PBEsol+D3(BJ) gives Lu₃K₃Se₂S₄ (No. 12) (remark: doubtful) an electron effective mass m* of 0.56 m_0.
DFT-PBEsol gives In₂ZnMgF₆ (No. 225) (remark: doubtful: two programs disagree under PBEsol) an ε(0) of 78.
DFT-HSE06 gives LaAg4Al2 (I4/mmm) a formation energy of -0.3 eV atom⁻¹.
DFT-r2SCAN predicts that Au₂NaKTe₂ (No. 164) has a formation energy of -0.7 eV atom⁻¹.
MACE-MPA-0 (machine-learned potential) predicts that PtBaSb₂ (No. 10) has a volume of 31 A^3/atom.
DFT-HSE06 gives Pb₂Si₃Ge₅ (No. 160) (remark: doubtful: it includes the strain energy of another functional's geometry) a formation energy of 0.2 eV atom⁻¹.
DFT (LDA) gives Au₂Y₂SO₃ (No. 6) (remark: doubtful: it includes the strain energy of another functional's geometry) a ΔE_mix vs. R-3m YAuO₂ and R-3m YAuS₂ of 68.61 meV per atom.
DFT-HSE06 predicts that InB₄NAs₄ (No. 160) has a computed band gap of 1.0 eV.